DFT results

Formula; Symmetry; System; Theory; Remark; Result; expt.
Mn3Ge; P63/mmc; -; revTPSS; doubtful: it includes the strain energy of another functional's geometry; formation energy from the elements -0.15 eV/atom; -
Mo2N (dimolybdenum nitride); R-3m; -; r²SCAN+D3(BJ); doubtful; formation energy from the elements -0.36 eV/atom; Mo2N (phase not stated): formation enthalpy -19.5 kcal/mol (298 K)
ScIn2GaO6; R3; -; SevenNet-l3i5 (machine-learned potential); -; volume per atom 12.1 Å3/atom; -
AlB3N2P2; P3m1; -; PBE+D3(BJ); -; volume per atom 9.7 Å3/atom; -
SrRuO3 (SRO); Imma; -; SevenNet-0 (machine-learned potential); -; total energy with respect to the Cmcm structure -32.66 meV atom⁻¹; -
Ni2Pd; P-3m1; -; SevenNet-l3i5 (machine-learned potential); -; "G_VRH 64.22 GPa; Young's modulus (Voigt–Reuss–Hill average) 171.6 GPa; elastic stiffness constant C11 275.7 GPa; elastic stiffness constant C12 124.5 GPa; elastic stiffness constant C13 109.8 GPa; elastic stiffness constant C33 328.8 GPa"; -
Ga2AlN3; P6_3mc; -2% biaxial strain parallel to (10-10); MACE-MPA-0 (machine-learned potential); -; "strain energy per atom 10.17 meV atom⁻¹; mean biaxial stress (tension positive) -7.297 GPa"; -
zinc-blende germanium carbide; -; -; DFT-PBEsol; -; total energy with respect to the P3m1 structure -0.06 meV atom⁻¹; -
FeNbSe4; Cm; +1% biaxial strain parallel to (100); DFT-r2SCAN; -; Fermi-level density of states 0.240 states/eV per atom; -
Hf2GeSiS2; P-4m2; -; PET-OMat-S (machine-learned potential); -; volume per atom 17.1 Å3/atom; -
Hf2N2S; Immm; -; DFT-PBEsol; -; "mass per unit volume 8.555 g/cm3; average nearest-neighbour interatomic distance 2.213 Å; unit cell dimension a 3.477 Å; b 4.111 Å; lattice parameter c 11.33 Å; minimum nearest-neighbour distance for Hf 2.109 Å"; -
PtCoGeSi; Pmc2_1; under uniaxial strain of -3% in the [100] direction; DFT-PBE; -; "unit cell dimension a 3.372 Å; b 6.186 Å; lattice parameter c 5.448 Å; mass per unit volume 10.37 g/cm3; average nearest-neighbour interatomic distance 2.331 Å; distance from germanium to the closest atom in its first coordination shell 2.360 Å"; -
SnHfO3; R-3; +1.5% biaxial strain in the (0001) plane; r²SCAN+rVV10; -; calculated E_gap 2.54 eV; -
TiAgPt2; P4/mmm; -; DFT-PBEsol; -; "mass per unit volume 14.85 g/cm3; average nearest-neighbour interatomic distance 2.764 Å; unit cell dimension a 4.001 Å; lattice parameter c 3.814 Å; average distance from the Pt site to its 12 nearest neighbors 2.786 Å"; -
Pt3NiSi4; Pm; -; LAK; -; volume per atom 14.6 Å3/atom; -
MgZnO2; P3m1; P3m1 order with 50% unlike pairs; DFT-PBE; -; "unit cell dimension a 3.298 Å; lattice parameter c 15.61 Å; mass per unit volume 4.122 g/cm3; average nearest-neighbour interatomic distance 1.995 Å"; -
KCuCl2; P4/mmm; -; SevenNet-l3i5 (machine-learned potential); without LO-TO splitting; highest Γ-point phonon frequency 262 cm^-1; -
SrAl2TiO6; P4/mmm; -; PBE+U; -; calculated lowest direct band-gap energy E_dir 1.045 eV; -
InAuS3; C2/c; +1.2% biaxial strain parallel to (100); DFT-PBEsol; -; electron effective mass 0.69 mₑ; -
AlB2N3; Amm2; at 3 GPa; PBE+D3(BJ); -; volume per atom 10.0 Å3/atom; -
CrNbC2; P-6m2; -; DFT-PBE; -; "density of electronic states g(E) within roughly 0.2 eV on either side of the Fermi level 0.584 states/eV per atom; average Fermi velocity 2.973 10⁵ m/s"; -
InGaS2; P63mc; -; PET-OMAD-S+D3(BJ) (machine-learned potential); -; elastic stiffness constant C44 13.46 GPa; -
CsOs2S6; Fd-3m; -; DFT-r2SCAN; -; calculated E_gap 0.00 eV; -
Mo3ReS6Se2; Cm; +4.5% [100]/[010] shear strain; r²SCAN+D3(BJ); -; "average nearest-neighbour interatomic distance 2.407 Å; distance from rhenium to the closest atom in its first coordination shell 2.355 Å; d_max from Re to its first coordination shell 2.490 Å"; -
ScInO2Se; P2/m; under an applied pressure of 5 GPa; AM05; -; volume per atom 16.0 Å3/atom; -
TiW; Pm-3m; -; MACE-MPA-0 (machine-learned potential); -; total energy with respect to the P4/mmm structure -80.36 meV atom⁻¹; -
ordered AlP0.25As0.75; Amm2; -; PBEsol0; -; calculated E_gap 2.72 eV; -
InAuPdSn; F-43m; -; DFT (LDA); -; "density of electronic states g(E) within roughly 0.2 eV on either side of the Fermi level 0.513 states/eV per atom; average Fermi velocity 7.404 10⁵ m/s"; -
ordered Si0.5Sn0.5; F-43m; -; DFT-PBEsol; -; calculated lowest direct band-gap energy E_dir 0.616 eV; -
ordered CdSe0.625Te0.375; P3m1; -1% biaxial strain parallel to (0001); DFT-PBEsol; -; volume per atom 30.1 Å3/atom; -
GaAlPSb; P3m1; +2% biaxial strain parallel to (0001); PET-OMAD-S (machine-learned potential); -; "strain energy per atom 7.093 meV atom⁻¹; mean biaxial stress (tension positive) 2.241 GPa"; -
Ca2BiH; P-6m2; under an applied pressure of 6 GPa; MACE-MPA-0 (machine-learned potential); -; volume per atom 30.2 Å3/atom; -